Computed values

compound & symmetry & functional & remark & formation energy per atom [eV atom⁻¹] \\
\hline
CoInGe & P4/nmm & vdW-DF2 & doubtful: it includes the strain energy of another functional's geometry & 0.24 \\
Fe2PtCo2NiGa2 & P-4m2 & SevenNet-l3i5 (machine-learned potential) & - & -0.30 \\
Ag5F4I & I4/m & r²SCAN & - & -1.01 \\
CsMnC3N3 & Fm-3m & SevenNet-0 (machine-learned potential) & - & -0.23 \\
Zn3S2Te & P6_3mc & SevenNet-l3i5 (machine-learned potential) & - & -0.63 \\
La2Pd4GeSb3 & P-4m2 & revTPSS & doubtful: it includes the strain energy of another functional's geometry & -0.92 \\
RbPbCl3 & R-3c & WC & - & -1.62 \\
Li3AgLu4Se8 & P-3m1 & optPBE-vdW & - & -1.56 \\